- Ge1 Se2 (C2/m), bismuth-on-selenium substitution (Bi_Se), 1 in 24: r2SCAN+rVV10 ΔE_sub 1.67 eV
- Mg3BN3 (P63/mmc), Ru substituting for Mg (4-fold site), 1 in 18: GGA-PBEsol ΔE_sub 5.71 eV
- Al1 Ni2 Ti1 (Fm-3m), iron-on-aluminum substitution (Fe_Al), 1 in 8: SevenNet-l3i5 (machine-learned potential) ΔE_sub 1.70 eV
- chalcopyrite CuInS2 (I-42d), Ag substituting for In, 1 in 8: r²SCAN ΔE_sub 1.77 eV
- D03 Fe3Al, niobium-on-iron substitution (Nb_Fe) (next to 4 Al and 4 Fe), 1 in 24: TM (remark: doubtful: it includes the strain energy of another functional's geometry) ΔE_sub 0.84 eV
- Hf1 N3 Y2 (P-3m1), tin-on-hafnium substitution (Sn_Hf), 1 in 4: r2SCAN+SOC ΔE_sub 5.89 eV
- tetragonal zircon BiVO4 (I41/amd), titanium-on-vanadium substitution (Ti_V), 1 in 6: GGA-PBEsol ΔE_sub 0.75 eV
- Sc3ZrGa12 (P4/mmm), Cd substituting for Sc (site 2 of 2), 1 in 6: r2SCAN+SOC (remark: doubtful: it includes the strain energy of another functional's geometry) ΔE_sub 3.13 eV
- Cd1 P2 Si1 (I-42d), nickel-on-cadmium substitution (Ni_Cd), 1 in 10: r2SCAN+rVV10 ΔE_sub 0.94 eV
- ordered PbSe0.5Te0.5 (R3m), arsenic-on-selenium substitution (As_Se), 1 in 7: r²SCAN (remark: doubtful) ΔE_sub 1.76 eV
- ordered Hf0.125Ti0.875N (C2/m), molybdenum-on-titanium substitution (Mo_Ti) (site 4 of 4), 1 in 21: SevenNet-0 (machine-learned potential) ΔE_sub 3.29 eV
- NbS3-I (P-1), tantalum-on-niobium substitution (Ta_Nb) (site 1 of 2), 1 in 8: r2SCAN+D3(BJ) ΔE_sub 0.21 eV
- Ta4MoS3Se7 (Cm), Sb substituting for S (site 1 of 3), 1 in 9: LDA (remark: doubtful: it includes the strain energy of another functional's geometry) ΔE_sub 2.41 eV
- K2 Te5 (C2/m), arsenic-on-tellurium substitution (As_Te) (4-fold site), 1 in 20: MS0 (remark: doubtful: it includes the strain energy of another functional's geometry) ΔE_sub 1.03 eV
- Bi1 Cu1 Sr1 (P4/nmm), lanthanum-on-strontium substitution (La_Sr), 1 in 8: r²SCAN ΔE_sub -0.10 eV
- L12 PtCu3, cadmium-on-platinum substitution (Cd_Pt), 1 in 8: r2SCAN+SOC (remark: doubtful: it includes the strain energy of another functional's geometry) ΔE_sub 0.56 eV
- tetragonal YOCl, nitrogen-on-oxygen substitution (N_O), 1 in 8: SevenNet-l3i5+D3(BJ) (machine-learned potential) ΔE_sub 5.17 eV
- In4 N3 P1 (P3m1), tin-on-indium substitution (Sn_In) (site 2 of 4), 1 in 16: r2SCAN+SOC (remark: doubtful: it includes the strain energy of another functional's geometry) ΔE_sub 0.84 eV
- epsilon-In2S3, nickel-on-indium substitution (Ni_In), 1 in 12: GGA-PBEsol ΔE_sub 1.69 eV
- Bi1 Mg1 O6 Rh2 (R3), carbon-on-oxygen substitution (C_O) (3-fold site), 1 in 24: r²SCAN ΔE_sub 4.41 eV
- B4 Y1 (P4/mbm), bismuth-on-yttrium substitution (Bi_Y), 1 in 8: r²SCAN (remark: doubtful: it includes the strain energy of another functional's geometry) ΔE_sub 5.85 eV
- Pt2 Sn1 Y2 (P4/mbm), iron-on-platinum substitution (Fe_Pt), 1 in 12: PET-OMat-S (machine-learned potential) ΔE_sub 2.71 eV
- Al5 In2 Sb7 (I-4m2), cadmium-on-aluminum substitution (Cd_Al) (site 3 of 3), 1 in 10: r2SCAN+D3(BJ)-ATM+SOC (remark: doubtful: it includes the strain energy of another functional's geometry) ΔE_sub 0.76 eV
- Au6 Mg1 Zr1 (C2/m), titanium-on-zirconium substitution (Ti_Zr), 1 in 4: GGA-PBEsol ΔE_sub 0.69 eV